Simulation summary

At the r2SCAN level, a Re dopant on an Al site (Re_Al) in wurtzite aluminum nitride in P63mc shows a d_min(Re–N), q = +3 of 1.87 Å, a distance of the Re atom from the lattice site, charge +3 of 0.08 Å, a d_min(Re–N), q = +2 of 1.93 Å, a distance of the Re atom from the lattice site, charge +2 of 0.11 Å, a d_min(Re–N), q = +1 of 1.93 Å and a distance of the Re atom from the lattice site, charge +1 of 0.27 Å. According to DD-RSH-CAM, a Re dopant on a Si site (Re_Si) in α-silicon nitride (6c site, 4-fold coordinated by nitrogen, average site–N distance 1.74 Å) has a d_min(Re–N), q = -4 of 2.10 Å, a distance of the Re atom from the lattice site, charge -4 of 0.58 Å, a d_min(Re–N), q = -5 of 2.05 Å and a distance of the Re atom from the lattice site, charge -5 of 0.68 Å. At the DD-RSH-CAM level, Re on Sc's site in ScAl7N8 in Cm (an ordered alloy) shows a d_min(Re–N), q = +4 of 1.80 Å, a distance of the Re atom from the lattice site, charge +4 of 0.03 Å, a d_min(Re–N), q = +3 of 1.84 Å, a distance of the Re atom from the lattice site, charge +3 of 0.02 Å, a d_min(Re–N), q = +2 of 1.90 Å and a distance of the Re atom from the lattice site, charge +2 of 0.04 Å.